Computed values

## rhombohedral GdO2Sc (space group R-3m), pressure: 12 GPa
r²SCAN results
remark: without LO-TO splitting
highest-frequency Γ mode without LO–TO splitting: 692 cm-1

## orthorhombic Ba2OS3Sn (space group Immm)
r²SCAN results
remark: without LO-TO splitting
highest-frequency Γ mode without LO–TO splitting: 484 cm-1

## trigonal ordered In0.5Ga0.5Te (space group P3m1), +2.4% biaxial (0001) strain at constant perpendicular cell length
rVV10 results
remark: without LO-TO splitting
highest-frequency Γ mode without LO–TO splitting: 218 cm-1

## tetragonal GeIr (space group P4/nmm)
BLYP results
remark: without LO-TO splitting
highest-frequency Γ mode without LO–TO splitting: 183 cm-1